formula	method	remark	result
Pm-3n Mo3Ga(110) on R-3c AlF3(10-14), fit 2	r²SCAN+rVV10 with HSE06 band edges	this method failed a lab check: a barrier's change between two metals on one substrate	n-type Schottky barrier 3.20 eV; p-type Schottky barrier 7.54 eV
Ni(111) on La2O3(0001) (A-type sesquioxide structure)	r²SCAN+rVV10 with HSE06 band edges	-	n-type Schottky barrier 1.86 eV
TaO2(100) (P42/mnm)/Si2N2O(010) (Cmc21), coincidence cell 4	r²SCAN+rVV10 with HSE06 band edges	this method failed a lab check: a barrier's change between two metals on one substrate	n-type Schottky barrier 3.83 eV; p-type Schottky barrier 2.82 eV
1L WSi2N4 contacted by Cu3Au(111)	r²SCAN+rVV10 with HSE06 band edges	this method failed a lab check: a barrier's change between two contacts, against spectra	n-type Schottky barrier 1.37 eV; p-type Schottky barrier 1.33 eV
interface between In(101) and rhombohedral trifluoride-structured AlF3(11−20)	r²SCAN+rVV10 with HSE06 band edges	-	n-type Schottky barrier 0.877 eV
C2/m Ni3Sn4(100) on C2/c Bi2Se3O10(100), fit 2	r²SCAN+rVV10 with HSE06 band edges	this method failed a lab check: a barrier's change between two metals on one substrate	n-type Schottky barrier 1.33 eV; p-type Schottky barrier 3.36 eV
YPt3(100) (Pm-3m)/MgB4(101) (Pnma)	r²SCAN+rVV10 with HSE06 band edges	this method failed a lab check: a barrier's change between two metals on one substrate	n-type Schottky barrier 0.931 eV; p-type Schottky barrier -0.257 eV
Ag(100) (Fm-3m)/Al4CO4(010) (Cmc21), coincidence cell 2	r²SCAN+rVV10 with HSE06 band edges	this method failed a lab check: a barrier's change between two metals on one substrate	n-type Schottky barrier 1.63 eV; p-type Schottky barrier 3.58 eV
SrSn(010) (Cmcm)/Li2CN2(101) (I4/mmm)	r²SCAN+rVV10 with HSE06 band edges	this method failed a lab check: a barrier's change between two metals on one substrate	n-type Schottky barrier 0.571 eV; p-type Schottky barrier 4.35 eV
Cu3Al(021) (Pmmn)/BaHfN2(001) (P4/nmm)	r²SCAN+rVV10 with HSE06 band edges	this method failed a lab check: a barrier's change between two metals on one substrate	n-type Schottky barrier 0.496 eV; p-type Schottky barrier 1.65 eV
P42/mnm TaO2(100) on Fm-3m HfO2(110)	r²SCAN+rVV10 with HSE06 band edges	this method failed a lab check: a barrier's change between two metals on one substrate	n-type Schottky barrier 0.932 eV; p-type Schottky barrier 4.50 eV
NbN(100) (Fm-3m)/SrCN2(01-12) (R-3m)	r²SCAN+rVV10 with HSE06 band edges	this method failed a lab check: a barrier's change between two metals on one substrate	n-type Schottky barrier 1.22 eV; p-type Schottky barrier 3.18 eV